| Compound | Symmetry | Theory | α_V K_T (r2SCAN, 300 K) [MPa/K] |
|---|---|---|---|
| monoclinic boron oxide | #9 | r2SCAN | 1.11 |
| TlUO3 | Pm-3m | r2SCAN | 2.80 |
| tetragonal GaCu2S2Br | #119 | r2SCAN+rVV10 | 2.17 |